Within HISS, an O vacancy near the interface of amorphous HfO2 on amorphous InGa3Zn2O8 (2.0 Å into the amorphous HfO2 from interface 2, at a site bonded to 3 Hf) (remark: one site in one model; shallow levels aren't counted; a lower structure may be missing) is found to have a thermodynamically stable charge state for all Fermi levels in the gap of amorphous InGa3Zn2O8 of 2 e.
Within r2SCAN, Ge_Ga with added H near the a-Al2O3/a-InGa3Zn2O8 interface (2.1 Å into the a-InGa3Zn2O8 from interface 1) (remark: one site in one model; shallow levels aren't counted; includes a wider rearrangement of the stack) is found to have a thermodynamically stable charge state for all Fermi levels in the gap of amorphous InGa3Zn2O8 of 2 e.